Simulation summary

LDA predicts that Ga3Al2InSe5S (Cm, #8) (remark: doubtful: it includes the strain energy of another functional's geometry) has a ΔH_mix relative to InGa5Se5S (Cm) and InAl5Se5S (Cm) of -5.893 meV atom⁻¹.